{"formula": "Ba3SnIr2O9", "sg": "P63/mmc", "xc": "DFT-r2SCAN", "magnetic moment per atom [μB per atom]": 0.00}
{"formula": "IrGa", "sg": "C2/m", "xc": "DFT-r2SCAN", "magnetic moment per atom [μB per atom]": 0.00}
{"formula": "NbFeO₄", "sg": "Pmma, #51", "xc": "r2SCAN+U", "magnetic moment per atom [μB per atom]": 0.00}
{"formula": "PdHfGe", "sg": "F-43m, #216", "xc": "DFT-r2SCAN", "magnetic moment per atom [μB per atom]": 0.00}
{"formula": "Sc₂Se₂S", "sg": "C2/m, #12", "xc": "r2SCANh", "magnetic moment per atom [μB per atom]": 0.00}
{"formula": "LiGdHg22Cd8S32", "sg": "P1", "xc": "r2SCAN+rVV10", "remark": "the magnetic order is undecided", "magnetic moment per atom [μB per atom]": 0.11}
{"formula": "Si₂As₂H₇", "sg": "P-1, #2", "xc": "DFT-r2SCAN", "magnetic moment per atom [μB per atom]": 0.00}
{"formula": "SiTeSe", "sg": "C2/m, #12", "xc": "r2SCAN+rVV10", "magnetic moment per atom [μB per atom]": 0.00}
{"formula": "BeHgTe₂", "sg": "Pna2₁, #33", "xc": "r2SCAN+rVV10", "magnetic moment per atom [μB per atom]": 0.00}
{"formula": "Sc₂S₃", "sg": "Pnma, #62", "xc": "DFT-r2SCAN", "magnetic moment per atom [μB per atom]": 0.00}
{"formula": "SnNaRbGeO₅", "sg": "P2₁/c, #14", "xc": "r2SCANh", "magnetic moment per atom [μB per atom]": 0.00}
{"formula": "CaLa3Sb4S12", "sg": "P1", "xc": "DFT-r2SCAN", "magnetic moment per atom [μB per atom]": 0.00}
{"formula": "Pd₂Lu₃", "sg": "I4/mmm, #139", "xc": "r2SCAN+rVV10", "magnetic moment per atom [μB per atom]": 0.00}
{"formula": "B₅AsP₄", "sg": "I-4, #82", "xc": "r2SCAN+rVV10", "magnetic moment per atom [μB per atom]": 0.00}
{"formula": "HgSe₃", "sg": "C2, #5", "xc": "r2SCAN+rVV10", "magnetic moment per atom [μB per atom]": 0.00}
{"formula": "BeBCN₃", "sg": "C222₁, #20", "xc": "DFT-r2SCAN", "magnetic moment per atom [μB per atom]": 0.00}
{"formula": "Ti₈CN₂", "sg": "C2/m, #12", "xc": "DFT-r2SCAN", "magnetic moment per atom [μB per atom]": 0.00}
{"formula": "MnSeO₄", "sg": "R-3, #148", "xc": "r2SCAN+U+rVV10", "magnetic moment per atom [μB per atom]": 0.00}
{"formula": "Ir₂Sc₂O₇", "sg": "Fd-3m, #227", "xc": "DFT-r2SCAN", "magnetic moment per atom [μB per atom]": 0.18}
{"formula": "WYN₃", "sg": "R3c, #161", "xc": "DFT-r2SCAN", "magnetic moment per atom [μB per atom]": 0.00}
{"formula": "Sc₂K₄S₅", "sg": "P2₁/c, #14", "xc": "r2SCAN+rVV10", "magnetic moment per atom [μB per atom]": 0.00}
{"formula": "KAs3O5", "sg": "C2/m", "xc": "DFT-r2SCAN", "magnetic moment per atom [μB per atom]": 0.00}
{"formula": "AlB2-type TiB₂", "sg": "P6/mmm, #191", "xc": "DFT-r2SCAN", "magnetic moment per atom [μB per atom]": 0.00}
{"formula": "Ni2Pt2H", "sg": "R-3m", "xc": "DFT-r2SCAN", "remark": "the magnetic order is undecided", "magnetic moment per atom [μB per atom]": 0.29}
{"formula": "Ni₁₆Mg₁₅CuO₃₂", "sg": "I4/mmm, #139", "xc": "DFT-HSE06", "remark": "the magnetic order is undecided", "magnetic moment per atom [μB per atom]": 0.02}
{"formula": "NaNb3Mo2O14", "sg": "R32", "xc": "DFT-HSE06", "magnetic moment per atom [μB per atom]": 0.00}
{"formula": "BaLaScZrO6", "sg": "R3", "xc": "DFT-HSE06", "magnetic moment per atom [μB per atom]": 0.00}
{"formula": "Sn₂LiNaN₂", "sg": "Pmn2₁, #31", "xc": "r2SCAN+rVV10", "magnetic moment per atom [μB per atom]": 0.00}
{"formula": "Ba2LaCu4Au", "sg": "R-3m", "xc": "DFT-r2SCAN", "magnetic moment per atom [μB per atom]": 0.00}
{"formula": "GeNb₆O₁₆", "sg": "P-1, #2", "xc": "DFT-r2SCAN", "magnetic moment per atom [μB per atom]": 0.00}
{"formula": "Sc₂TeS", "sg": "R-3m, #166", "xc": "DFT-r2SCAN", "magnetic moment per atom [μB per atom]": 0.00}
{"formula": "CuHg3", "sg": "P63/mcm", "xc": "r2SCAN+D3", "magnetic moment per atom [μB per atom]": 0.00}